[r2SCAN+U] strontium uranium oxide Sr₆UO₈ (Fm-3m, #225), evaluated at temperature T = 300 K: third-order force as a percentage of the second-order force for classical thermal displacements = 16, percent of heat-carrying phonon scattering due to four-phonon processes = 7, coherence contribution to lattice thermal conductivity in percent = 8
[HSE06 + SOC] Na3AuO2 (P42/mnm), holes (remark: The holes are so heavy that they may hop rather than move in bands, which the calculation assumes): S at carrier concentration 1e+18 cm⁻³ and T = 600 K = 766 uV/K, S at carrier concentration 1e+19 cm⁻³ and T = 600 K = 567 uV/K, S at carrier concentration 1e+20 cm⁻³ and T = 600 K = 369 uV/K, S at carrier concentration 1e+21 cm⁻³ and T = 600 K = 175 uV/K